DFT results

HSE12s predicts that Ir$_{3}$Co intermetallic [Pm$\bar{3}$m] (on the lattice of Ir3Rh) has a total magnetic moment per atom of 0.87 μB/atom.

DFT-r2SCAN gives Ni$_{2}$BiPO$_{7}$ [Cm] (on the lattice of Ni2VPO7) a total magnetic moment per atom of 0.36 μB/atom.